First-principles data

r²SCAN+rVV10 predicts that the ligand transfer F* + CF3COOH → CF3COO* + HF, which hands CF3COO to a top Si atom (originally bonded to 3 O and 1 F) on (101) surface of α-cristobalite SiO2 with 4.9 F/nm² (1.63 nm^2 surface supercell) has an atomic charge of the reacting Si atom at the transition state from Bader analysis of 3.36 e, an atomic charge of the reacting F atom at the transition state from Bader analysis of -0.80 e and an atomic charge of the reacting H atom at the transition state from Bader analysis of 0.70 e.